DFT results

Compound & Space group & Theory & Largest ω$_{LO}$ among the polar modes [1/cm] \\
\hline
potassium silver phosphide K$_2$AgP & Cmcm, orthorhombic & r2SCAN and r2SCAN+rVV10 & 328 \\
bismuth iron fluoride BiFeF$_6$ & R-3, rhombohedral & r2SCAN+U and HSE06 & 588 \\
Ca2RuH6 & Fm-3m & r2SCAN & 1647 \\
Nb$_2$FePtSn$_2$ intermetallic & I-42d, tetragonal & r2SCAN & 312 \\
Ba$_2$OI$_2$ & Ibam, orthorhombic & r2SCAN and r2SCAN+rVV10 & 383 \\
scandium indium selenide ScInSe$_2$ & R-3m, rhombohedral & r2SCAN and r2SCAN+rVV10 & 296 \\
LaNiO$_2$(O$_2$) & P-1, triclinic & r2SCAN+U and HSE06 & 737 \\
Y$_2$SiO$_5$ & P2$_1$/c, monoclinic & r2SCAN & 1067 \\
AgBiP2S6 & P-1 & r2SCAN and r2SCAN+rVV10 & 604 \\
Mg4As2O & I4/mmm & r2SCAN & 560 \\
C$_2$H$_4$CuN$_8$O$_2$ & P-1, triclinic & r2SCAN+rVV10 and HSE06 & 3378 \\
BaCuAsS$_4$ & I-4, tetragonal & r2SCAN and r2SCAN+rVV10 & 389 \\
HgCdS2 & P-4m2 & r2SCAN and r2SCAN+rVV10 & 283 \\
RbWO(P2O7) & P21/c & r2SCAN+U and HSE06 & 1300 \\
BaSrTeS & R3m & r2SCAN and r2SCAN+rVV10 & 237 \\
strontium tin oxide Sr$_4$Sn$_4$O$_{11}$ & P1, triclinic & r2SCAN & 738 \\
barium lanthanum oxide BaLa$_2$O$_4$ & Cmcm, orthorhombic & r2SCAN & 524 \\
ZnMnS2 & P3m1 & r2SCAN and HSE06 & 348 \\
weberite-type Ba$_2$U$_2$O$_7$ & - & r2SCAN+U and HSE06 & 664 \\
Sr2CoGe2O7 & P-421m & r2SCAN+U and HSE06 & 863 \\
warwickite-type CoFeO(BO$_3$) & - & r2SCAN+U and HSE06 & 1429 \\
MgMnZrS4 & Imma & r2SCAN+U and PBEsol+U & 390 \\
BaAg$_2$SiSe$_4$ & I222, orthorhombic & r2SCAN and r2SCAN+rVV10 & 429 \\
silver phosphide AgP$_2$ & P2$_1$/c, monoclinic & r2SCAN & 452 \\